First-principles data

When CCsFO2 (P21/m, #11) is calculated with r2SCAN, the F 2p electron count per atom (filled states) is 5.5 and the mean energy of the filled fluorine 2p states measured from the valence band edge is -3.91 eV.

We ran r2SCAN on the 237Np Mössbauer spectrum of RbNpCl5 (C2/c) and found that its isomeric shift of Np referred to NpAl2 is -3 mm/s.

When N4Sc3Ti (Cmmm, #65) is calculated with r2SCAN, the ε″ (interband, 3 eV) is 5.0 and the ε″ (interband, 5 eV) is 6.9.

When La4Ni2Zn3 (C2/m, #12) is calculated with r2SCAN, the average La Bader charge is 0.94 e, the average Ni Bader charge is -1.00 e and the average Zn Bader charge is -0.59 e.

When BaSe2 (C2/c) is calculated with r²SCAN+rVV10, the mean Ba Bader volume is 27.8 Å³ and the mean Se Bader volume is 35.6 Å³.

When RbSb(CO3)2 (C2/c) is calculated with r2SCAN, the Sb quadrupolar coupling constant CQ (absolute value) is 389 MHz, the max. NQR freq. (Sb) is 111 MHz, the Vzz(C) is 2.60 ×10²¹ V/m² and the asymmetry parameter of the electric field gradient at C is 0.79.

We ran r²SCAN+rVV10 on ordered MoTe1.5S0.5 (P3m1, #156) and found that its formation energy is -0.43 eV per atom.

When BrFeI (P-1, #2) is calculated with r²SCAN+U+rVV10, the mean Fe Bader volume is 14.8 Å³, the mean I Bader volume is 46.6 Å³ and the mean Br Bader volume is 37.9 Å³.

When PbPt(SO4)2 (C2/m) is calculated with r2SCAN, the DOS effective mass md* of the conduction band is 6.3 m₀, the effective conduction band density of states (300 K) is 4e+20 cm⁻³, the E_CB2 − E_CB1 is 1.49 eV, the mh* is 3.7 m₀, the hole DOS effective mass is 8.2 m₀ and the hole effective density of states (Nv) at 300 K is 5.9e+20 cm⁻³.

We ran r2SCAN on GaLa2Si (Amm2, #38) and found that its saturation magnetic polarisation Js is 0.11 T and its spin polarization at EF is 52 %.

We ran GW (G0W0@HSE06) on orthorhombic CaVO3 (Pnma) and found that its calculated electronic band gap is 1.70 eV.

When C8H6BrNS (P212121, #19) is calculated with HSE06, the calculated Eg (direct) is 2.99 eV and the calculated Eg^SOC is 2.98 eV.